PBEsol predicts that Rb2SrO2 (P-3m1) has an elastic stiffness constant C33 of 4.31 GPa, an elastic stiffness constant C44 of 0.40 GPa and an isotropic Poisson ratio (VRH) of 0.253.
PBEsol gives dolomite-type SrMgC2O6 an elastic stiffness constant C33 of 92.77 GPa, an elastic stiffness constant C44 of 31.48 GPa, an isotropic Poisson ratio (VRH) of 0.315, an aggregate compressional wave velocity VP of 6.368 km/s, a transverse wave speed cT in a polycrystalline solid of 3.307 km/s and an elastic-constant Debye temperature TD of 489.2 K.
PBEsol gives Cs2ZnCl2Br2 (I4/mmm) an elastic stiffness constant C33 of 29.98 GPa, an elastic stiffness constant C44 of 2.94 GPa, an isotropic Poisson ratio (VRH) of 0.322, an aggregate compressional wave velocity VP of 2.513 km/s, a transverse wave speed cT in a polycrystalline solid of 1.287 km/s and an elastic-constant Debye temperature TD of 135.2 K.
HSE06 predicts that Nb4B2SnS (P-6m2) has an elastic stiffness constant C33 of 303.7 GPa, an elastic stiffness constant C44 of 145.0 GPa, an isotropic Poisson ratio (VRH) of 0.247, an aggregate compressional wave velocity VP of 6.607 km/s, a transverse wave speed cT in a polycrystalline solid of 3.831 km/s and an elastic-constant Debye temperature TD of 512.5 K.
PBEsol gives TiMoAlN (P-6m2) an elastic stiffness constant C33 of 330.3 GPa, an elastic stiffness constant C44 of 122.8 GPa, an isotropic Poisson ratio (VRH) of 0.243, an aggregate compressional wave velocity VP of 7.478 km/s, a transverse wave speed cT in a polycrystalline solid of 4.357 km/s and an elastic-constant Debye temperature TD of 613.9 K.
rVV10 gives ZrTiSe2Te2 (P3m1) an elastic stiffness constant C33 of 44.13 GPa, an elastic stiffness constant C44 of 12.32 GPa and an isotropic Poisson ratio (VRH) of 0.249.
PBEsol gives Sr3LaY3O9 (R3) an elastic stiffness constant C33 of 205.5 GPa, an elastic stiffness constant C44 of 14.60 GPa, an isotropic Poisson ratio (VRH) of 0.374, an aggregate compressional wave velocity VP of 5.493 km/s, a transverse wave speed cT in a polycrystalline solid of 2.464 km/s and an elastic-constant Debye temperature TD of 325.6 K.
PBEsol gives HfMoGaC (P-3m1) an elastic stiffness constant C33 of 288.7 GPa, an elastic stiffness constant C44 of 138.9 GPa, an isotropic Poisson ratio (VRH) of 0.230, an aggregate compressional wave velocity VP of 5.690 km/s, a transverse wave speed cT in a polycrystalline solid of 3.368 km/s and an elastic-constant Debye temperature TD of 456.9 K.